DFT results

| Formula | Space group | System | Theory | Remark | Result |
|---|---|---|---|---|---|
| monoclinic MnCdTe2 | No. 8 | (001) plane strained biaxially by -1.5% | PBEsol0 | - | maximum atom-resolved spin moment 4.411 Bohr magnetons |
| hexagonal titanium aluminide (TiAl) | No. 187 | (0001) plane strained biaxially by +2% | PET-OMat-S (machine-learned potential) | - | elastic strain energy 7.137 meV/atom; avg. in-plane stress (+ = tension) 3.026 GPa |
| trigonal AlScCu2O4 | No. 164 | - | MACE-MPA-0 (machine-learned potential) | - | G_Hill 49.47 GPa; Hill Young's modulus E_H 132.3 GPa; c11 196.4 GPa; c12 74.97 GPa; c13 87.50 GPa; c33 387.2 GPa |
| monoclinic Nb2Ti4C3N3 | No. 6 | (001) biaxial strain, ε_∥ = +1.6%, ε_⊥ = 0 | SevenNet-l3i5 (machine-learned potential) | - | elastic strain energy 9.698 meV/atom; avg. in-plane stress (+ = tension) 8.973 GPa |
| rhombohedral cesium hexafluoroarsenate (CsAsF6) | No. 148 | - | RPBE | - | atomic volume 21 Å³ per atom |
| trigonal Zn3BeTe4 | No. 156 | [1-100]–[0001] shear strain: +5.4% | GGA-PBEsol | without LO-TO splitting | ω_max(Γ) 460 cm^-1 |
| MoAl5 | P6322 | - | GGA-PBEsol | - | DOS near E_F (about ±0.4 eV) 0.199 states/eV per atom |
| cubic lead pyrovanadate (Pb2V2O7) | No. 227 | - | GGA-PBE | - | compression modulus 153 GPa |